Within r2SCAN+U, BaCo4RuO7 [Cc] is found to have a heat of formation of -1.54 eV atom⁻¹.
HfNi4As4 [C2/m] was studied in r2SCAN+rVV10, where its heat of formation equals -0.34 eV atom⁻¹.
SnAsTe [P-3m1] was studied in r2SCAN+rVV10, where its heat of formation equals -0.14 eV atom⁻¹.
Within r2SCAN+rVV10, Ag2InSbO6 [Fmmm] is found to have a heat of formation of -0.96 eV atom⁻¹.
Ba2PdMoTe4 [P-1] was studied in DFT-r2SCAN, where its heat of formation equals -1.13 eV atom⁻¹.
LaNbO [Pmmn] was studied in DFT-r2SCAN, where its heat of formation equals -1.96 eV atom⁻¹.
Within r2SCAN+rVV10, Y3GeTaCl5 [P2_1/m] is found to have a heat of formation of -1.71 eV atom⁻¹.
Within DFT-r2SCAN, Li4AgO3 [Pmmm] is found to have a heat of formation of -1.51 eV atom⁻¹.
NbCo2CdP3 [Amm2] was studied in r2SCAN+rVV10, where its heat of formation equals -0.42 eV atom⁻¹.
Within r2SCAN+rVV10, Ir3BSb [P2_1/m] is found to have a heat of formation of -0.06 eV atom⁻¹.
Within DFT-r2SCAN, Ir2Zn3Sn5 [C2/c] (spin-unpolarized) is found to have a heat of formation of -0.22 eV atom⁻¹.
Be4Ge5Sb6Se [F-43m] was studied in HSEsol, where its heat of formation equals -0.10 eV atom⁻¹.
Within DFT-r2SCAN, MgSc2S4 [Cmcm] is found to have a heat of formation of -1.98 eV atom⁻¹.
Within r2SCAN+rVV10, NiGaTe2 [Pc] is found to have a heat of formation of -0.26 eV atom⁻¹.
Sc4As3 [Pnma] was studied in r2SCAN+rVV10, where its heat of formation equals -1.29 eV atom⁻¹.
Within DFT-r2SCAN, Mg2Sc2Te5 [P-1] is found to have a heat of formation of -1.23 eV atom⁻¹.
Within r2SCANh, CrWO4 [C2/m] is found to have a heat of formation of -2.36 eV atom⁻¹.
Within r2SCAN+rVV10, La2FeS4 [P2/c] is found to have a heat of formation of -1.90 eV atom⁻¹.
Mn8Si [P2_1/m] was studied in DFT-r2SCAN, where its heat of formation equals -0.10 eV atom⁻¹.
Y2CoVN4 [P-1] (spin-unpolarized) was studied in DFT-r2SCAN, where its heat of formation equals -1.24 eV atom⁻¹.
Bi2Ge2O7 [Ima2] (no spin) was studied in DFT-r2SCAN, where its heat of formation equals -1.56 eV atom⁻¹.
Within DFT-r2SCAN, NiSi9 [P-3] is found to have a heat of formation of 0.02 eV atom⁻¹.
Within DFT-r2SCAN, Bi2SnS5 [C2/m] is found to have a heat of formation of -0.43 eV atom⁻¹.
V2SiO6 [C2/c] was studied in r2SCAN+U, where its heat of formation equals -2.52 eV atom⁻¹.
CsInO2 [I-42d] was studied in DFT-r2SCAN, where its heat of formation equals -1.68 eV atom⁻¹.
Within r2SCAN+rVV10, Sn2SiTe6 [Cm] is found to have a heat of formation of -0.15 eV atom⁻¹.
HgReCl6 [R3] was studied in r2SCAN+rVV10, where its heat of formation equals -0.90 eV atom⁻¹.
Within DFT-r2SCAN, Nd2PtGe2 [I4_1/amd] is found to have a heat of formation of -1.04 eV atom⁻¹.
PdRu2O4 [P2_1/c] was studied in DFT-r2SCAN, where its heat of formation equals -0.86 eV atom⁻¹.
NiCoIr2O6 [Pmn2_1] was studied in r2SCAN+U, where its heat of formation equals -1.05 eV atom⁻¹.
Fe3Ni4 [I4/mmm] was studied in DFT-r2SCAN, where its heat of formation equals -0.03 eV atom⁻¹.
In2AsN [P2_1] was studied in r2SCAN+rVV10, where its heat of formation equals -0.19 eV atom⁻¹.